Simulation summary

| formula | system | theory | Al-O distance (bond to the leaving group) [Å] |
|---|---|---|---|
| second intermediate in the aqueous cleavage of the Al-O bond of AlF2(H2O)-OAl(OH)2(H2O) (a cluster model of Al2O3) by H2O2 (keeping its O-O bond) | 3 further explicit waters, etchant at 1 mol/L, a path on which the metal first binds the new group; at this point: with the bond whole and a new group other than water on the metal | B3LYP-D4/C-PCM | 1.852 |